Computed values

We ran r²SCAN+rVV10 on orthorhombic ordered Ba0.75Ca0.25S (Cmmm) and found that its distance to the next valence band is 0.00 eV.
We ran r²SCAN+rVV10 on FrRb3S2 (P-4m2) and found that its distance to the next valence band is 0.06 eV.
We ran r²SCAN on monoclinic Cu2TiS3 (C2/m) and found that its distance to the next valence band is 0.01 eV.
When NaLa(SeO3)2 (P21/c) is calculated with r²SCAN, the distance to the next valence band is 0.03 eV.
When orthorhombic Ba3ScBi3 (Cmce) is calculated with r²SCAN+rVV10, the distance to the next valence band is 0.09 eV.
When monoclinic C3H6BiI2NS2 (C2/c) is calculated with r²SCAN+rVV10, the distance to the next valence band is 0.00 eV.
We ran r²SCAN on Cs3NaZn2F8 (P-3m1) and found that its distance to the next valence band is 0.00 eV.
We ran r²SCAN on orthorhombic Li2CuNbS4 (Pmn21) and found that its distance to the next valence band is 0.00 eV.
We ran r²SCAN on trigonal CsInHfF6 (P312) and found that its distance to the next valence band is 2.74 eV.
When orthorhombic NbO(AsO4) (Pna21) is calculated with r²SCAN, the distance to the next valence band is 0.00 eV.
When tetragonal RbLiZnTe2 (I-4m2) is calculated with r²SCAN+rVV10, the distance to the next valence band is 0.00 eV.
When monoclinic RbPO3 (P21/c) is calculated with r²SCAN, the distance to the next valence band is 0.00 eV.
When triclinic C17H16N2S (P-1) is calculated with r²SCAN+rVV10, the distance to the next valence band is 0.06 eV.
We ran r²SCAN+rVV10 on Ag(C4H4N2)(NO2) (C2/c) and found that its distance to the next valence band is 0.04 eV.
When layered double perovskite Cs4CdSb2Cl12 is calculated with r²SCAN+rVV10, the distance to the next valence band is 0.16 eV.
When tetragonal ordered KMgAs0.5P0.5 (P4mm) is calculated with r²SCAN+rVV10, the distance to the next valence band is 0.00 eV.
We ran r²SCAN+rVV10 on monoclinic Rb2NaInI4 (P2/m) and found that its distance to the next valence band is 1.23 eV.
When CsYBe2Br8 (R-3) is calculated with r²SCAN+rVV10, the distance to the next valence band is 0.00 eV.
When LiAlGeS4 (I-4) is calculated with r²SCAN, the distance to the next valence band is 0.01 eV.
When HgCd3Se4 (Pmn21) is calculated with r²SCAN+rVV10, the distance to the next valence band is 0.00 eV.
When tetragonal NaVN2 (I-42d) is calculated with r²SCAN, the distance to the next valence band is 0.00 eV.
When orthorhombic Dy4Bi2S9 (Pnma) is calculated with r²SCAN, the distance to the next valence band is 0.00 eV.
We ran r²SCAN+rVV10 on tetragonal Sr2CaBr6 (P42/mnm) and found that its distance to the next valence band is 0.00 eV.
We ran r²SCAN on Sr3In2Ge3O12 (Ia-3d) and found that its distance to the next valence band is 0.00 eV.